Computed values

Q: What does harmonic transition-state theory on RPBE//rev-vdW-DF2 give for the decomposition of surface-bound MoOF4 to surface-bound MoOF3 and F on Mo(110) with 3.6 coadsorbed C2H5 per nm² (1.12 nm² surface supercell) (remark: the barrier may be too high, as the path starts above the reactants' lowest state; may be too fast, as any rise to the separated fragments isn't counted)?
A: The log10 of the reaction probability per collision from the gas (300 °C, if the layer doesn't block it) is 0.0.

Task: estimate the harmonic transition-state theory on r2SCAN+rVV10//rev-vdW-DF2 result for the reaction BH3* → BH2* + H* on Ru(0001) precovered with 23.6 B per nm² (1.02 nm² cell) (remark: the same calculation in rev-vdW-DF2 missed its lab check on clean surfaces' barriers; the layer has a lower arrangement that the search missed; the saddle has no imaginary mode on a rigid slab; counts from the reactant's rearranged layer; the top may be too high, as its layer is in a higher form than the reactant's; the search may have missed a lower arrangement of the layer).
Answer: log10 of the reaction probability per collision from the gas (300 °C) 0.0